First-principles data

a free-standing (10-10) film of 12 cation layers cut from α (corundum, R-3c) Al2O3 (indexed on a 4.8 × 4.8 × 13.0 Å cell, with 6 H2O taken up on each face per 62 Å² cell) was studied in r2SCAN on r2SCAN+rVV10 geometries (remark: not checked against measurements), where its energy relative to the bulk α (corundum, R-3c) phase and free H2O at 0 K equals -52.6 meV per cation.